Calculated properties

rutile TiO2 in P4_2/mnm, Ti-site Cr (Cr(Ti)), with the pure elements as reservoirs
functional: DFT-HSE06
remark: a hybrid suits this metal reservoir poorly; not checked against measurements
defect formation enthalpy with the Fermi energy at midgap: 3.48 eV
ground-state defect charge for EF − EV = Eg/2: -1 e
defect formation energy of the +2 charge state for EF at the valence band edge: 2.83 eV
defect formation energy of the +1 charge state for EF at the valence band edge: 3.35 eV
defect formation energy of the 0 charge state for EF at the valence band edge: 4.18 eV
defect formation energy of the -1 charge state for EF at the valence band edge: 5.19 eV

gaseous GeBrI⁻, doublet, anion of: bromoiodogermylene
functional: ωB97X-D3(BJ)
ω_harm (mode 1 of 3, numbered by increasing wavenumber): 71 1/cm
ω_harm (mode 2 of 3, numbered by increasing wavenumber): 196 1/cm
ω_harm (mode 3 of 3, numbered by increasing wavenumber): 234 1/cm

a-InGaZnO4 obtained at a quenching rate of 270 K ps⁻¹, O atom (bonded to 2 Ga and 1 Zn; to 3 Ga and 1 Zn without the defect; 2.50 Å from the defect) at an O vacancy (charge 0; the missing O was bonded to 1 In, 1 Ga and 2 Zn; nearest metals In at 1.6 Å, Zn at 1.8 Å, Ga at 2.3 Å, Zn at 2.8 Å and Ga at 3.4 Å)
functional: HSE06 on r2SCAN geometries
remark: such values missed their lab check; a learned potential made the glass
oxygen-17 quadrupolar coupling C_Q: 3.57 MHz

barium interstitial in amorphous SiO2, Fermi level at mid-gap
functional: PBEsol on r2SCAN geometries
remark: not checked against measurements; a learned potential made the glass
charge state with the lowest formation energy: 2 e